Simulation summary

CsMgH3 in R-3m, K incorporated on the Cs sublattice, Wyckoff site 3a, x = 0, y = 0, z = 0
functional: DD-RSH-CAM
(+2/0) CTL above the VBM: 1.85 eV
(+2/0) CTL below the CBM: 3.16 eV

Nd3TaO7 in C2221, (001) surface, ending in Nd2O3 over O, from the bulk band edges
functional: HSE06
remark: 4f levels left out
electron affinity χ: -0.05 eV

cubic perovskite SrTiO3, Cu incorporated on the Sr sublattice
functional: r2SCAN with HSE06 band edges
remark: The perfect crystal gains by a distortion that a defect or a carrier set off in another calculation, so it is probably unstable at 0 K, and these numbers are for the undistorted form
emission bandwidth at 300 K for electron capture by a center of charge +1: 0.69 eV

Ruddlesden-Popper K3Cu2F7(101), top layer half a layer of F, then CuF, F and K
functional: r2SCAN
WF: 5.37 eV

α-Si3N4, As incorporated on the N sublattice, multiplicity 6, Wyckoff letter c, fractional position 0.0, 0.69, 0.04
functional: HSE06
remark: further charges may be stable
emission bandwidth at 300 K for electron capture by a center of charge +1: 0.63 eV

SrMnNiP2(001) in I-4m2, top layer half a layer of Sr, then P
functional: r2SCAN
μ_loc (topmost Mn atoms): 3.19 μ_B

Sr2ZnS3 in Pnma, Al incorporated on the Zn sublattice, growth conditions giving the lowest defect formation energy
functional: r2SCAN with HSE06 band edges
remark: further charges may be stable
defect formation energy E^f for a mid-gap Fermi level: -0.36 eV

wurtzite AlN in P63mc, Ge on Al's site next to Zn on Al's site
functional: r2SCAN
lowest calculated energy vs. the NN pair (charge 0, separation 4.37 Å): 0.19 eV